DFT (PBEsol) predicts that TlF (Fm$\bar{3}$m, no. 225) (remark: without LO-TO splitting) has a top zone-centre optical mode of 61 cm⁻¹.
SevenNet-0 (machine-learned potential) predicts that WS$_3$ (Pm$\bar{3}$m, no. 221) ((001)-plane biaxial strain: +4.5%, cell clamped out of plane) (remark: without LO-TO splitting) has a top zone-centre optical mode of 209 cm⁻¹.